Q: What does PBEsol (partly with r2SCAN force constants) + T-matrix and Boltzmann transport give for an As$_{\mathrm{Al}}$ center in AlN (net charge -1, 1 unpaired e⁻, 1E20 defects/cc, temperature 300 K, relaxation-time approx., free-carrier scattering omitted) (remark: the same calculation in r2SCAN missed its lab check on dopants that give free carriers; the defect's scattering is probably a little low; leaves out scattering by the defect's spin or reorientation; from a small supercell, whose images affect the defect strongly)?
A: The upper cutoff frequency for 50% of the cumulative phonon thermal conductivity is 5.1 THz and the MFP at the 50% point of the phonon thermal conductivity accumulation function is 53 nm.

Q: What does HSE06 (partly with r2SCAN force constants) + T-matrix and Boltzmann transport give for a Mn$_{\mathrm{In}}$ center in cubic In$_{2}$O$_{3}$ (C2 In site, charge state +2, 2 unpaired electrons, phonon scattering by free carriers neglected, 1e20 cm⁻³ defects, 300 K, relaxation-time approximation) (remark: the same calculation in r2SCAN missed its lab check on dopants that give free carriers; the defect's scattering is probably a little low; leaves out scattering by the defect's spin or reorientation)?
A: The upper cutoff frequency for 50% of the cumulative phonon thermal conductivity is 1.2 THz and the MFP at the 50% point of the phonon thermal conductivity accumulation function is 160 nm.